compound, symmetry, system, method, remark, result
diamond-cubic Ge, Fd-3m, "interstitial H, net spin 0 μB at charge +1 and 1 μB at charge 0", hybrid DFT (HSE06), "one charge is never the lowest (negative U); from an extrapolated curve; such barriers missed their lab check, and real ones can be far lower", classical capture barrier from the configuration-coordinate curves (electron capture at charge +1) 0.10 eV; Marcus capture barrier (electron capture at charge +1) 0.06 eV
Si (silicon), -, "B(i), overall spin moment 1 μB when the defect charge is 0, 0 μB when it is -1", DFT (r2SCAN), "one charge is never the lowest (negative U); from an extrapolated curve; such barriers missed their lab check, and real ones can be far lower", classical capture barrier from the configuration-coordinate curves (hole capture at charge -1) 0.18 eV
hexagonal lanthanum oxide, -, "H(i), total magnetization (μB): 1 for q = 0, 0 for q = -1, metastable minimum for q = 0", DD-r²SCAN, "one charge is never the lowest (negative U); such barriers missed their lab check, and real ones can be far lower", classical capture barrier from the configuration-coordinate curves (electron capture at charge 0) 1.09 eV; Marcus capture barrier (electron capture at charge 0) 1.25 eV
4H-silicon carbide, -, "Ta(i), overall spin moment 1 μB when the defect charge is +4, 0 μB when it is +3", hybrid DFT (HSE06), "the same atoms are lower as another defect; an unsure charge correction; such barriers missed their lab check, and real ones can be far lower", classical capture barrier from the configuration-coordinate curves (hole capture at charge +3) 0.02 eV; Marcus capture barrier (hole capture at charge +3) 0.02 eV